Calculations on a neutral vacancy on the S sublattice (VS) in ordered ZnSe0.25S0.75 [#215] (32-atom cell, from the pure elements) with r²SCAN+D4 yield a formation energy of 4.36 eV.
Calculations on Ni4InSb [#187] with LDA yield a theoretical band gap Eg of 0.00 eV.
Calculations on TaMoN2 [#164] with PET-OMat-S (machine-learned potential) yield a c44 of 268.5 GPa and a Voigt-Reuss-Hill Poisson ratio ν_VRH of 0.249.
Calculations on a (110) slab of zinc-blende CdSe [#216] (4.4 Å film) with HSE06@PBE yield an E_vac − E_VBM of 6.29 eV. As measured, CdSe (wurtzite, P63mc) has an ionisation energy of 6.62 eV ((110) face, photothreshold).
Calculations on a neutral Ge vacancy (site 1 of 2) in HfZrGe2O8 [I-4] (24-atom cell) with r2SCAN yield an average outward relaxation of the first-neighbor shell around the defect of 0.132 Å and a greatest distance moved by any host atom of 0.142 Å.
Calculations on a (110) slab of zinc-blende HgSe (4.3 Å film) with HSE06 yield an electron affinity of 3.93 eV.
Calculations on Pb on the Na site (PbNa) (site 2 of 3) in Na2TaO3 [#12] (1 in 12) with r2SCAN yield a net magnetic moment of the simulation cell (spin only) of 0.999 μB and a maximum local spin moment of 0.144 μB.
With PBE+D3(BJ), we obtain for Ca2SnPCl3 [#123] a near-Fermi-level density of states (DOS, window half-width ≈ 0.4 eV) of 0.106 states/eV per atom.
With r2SCAN, we obtain for Cu2O [Pn-3m] a bulk modulus of 127 GPa. Experiment gives Cu2O (Pn-3m) a bulk modulus of 105 GPa.
Calculations on a (11-20) slab of L11 PtCu [#166] (6.8 Å film) with PBEsol yield a near-Fermi-level density of states (DOS, window half-width ≈ 0.2 eV) of 0.680 states/eV per atom.
Calculations on a (110) slab of body-centered cubic Au (6.9 Å film) with EAM (force field) yield an E_surf of 0.95 J/m^2. In experiments on Au (Fm-3m), the mean surface energy is 1.41 J/m² (near melting point).
With PBEsol, we obtain for a (11-20) slab of FeCoSi4 [#166] (7.6 Å film) (remark: doubtful) a near-Fermi-level density of states (DOS, window half-width ≈ 0.2 eV) of 0.646 states/eV per atom.
Calculations on Pb on the Al site (PbAl) (next to 1 As and 3 Sb) in ordered AlAs0.5Sb0.5 [#160] (1 in 14) with PBEsol yield an a-axis lattice constant of 4.212 Å, a lattice constant c of 20.82 Å, an avg. dopant–NN distance (4 neighbors) of 2.846 Å and a change in average atomic volume of 2.352 %.
With PET-OMat-S (machine-learned potential), we obtain for Al2Ga4As3I3 [#8] (remark: doubtful: it includes the strain energy of another functional's geometry) a formation energy referenced to the Cm phases of Ga2AsI and Al2AsI of -6.258 meV/atom.
With PBEsol, we obtain for Sb on the W site (SbW) in ordered W0.5Mo0.5N [#194] (25% Sb) a near-Fermi-level density of states (DOS, window half-width ≈ 0.4 eV) of 0.381 states/eV per atom.
Calculations on a sheet of SnPtS2Se2 [Pm] (1 layer) with LDA (remark: doubtful) yield an electron affinity of 4.84 eV.